Calculated properties

formula & symmetry & experiment & method & μ$_{0M}$ [T] & electron spin polarisation at ε$_{F}$ [%] \\
\hline
Co3 Si1 & Fm-3m & - & r2SCAN meta-GGA & 1.18 & -53 \\
Cu1 Ni4 Y1 & Cmmm & - & r2SCAN meta-GGA & 0.12 & -41 \\
Fe1 Pt1 & C2/m & Fe1 Pt1 (L1_0, P4/mmm): saturation magnetisation 1.433 T (298 K) & r2SCAN meta-GGA & 1.46 & -59 \\
Sc2ZrRu3Si3 & Amm2 & - & r2SCAN meta-GGA & 0.005 & 7 \\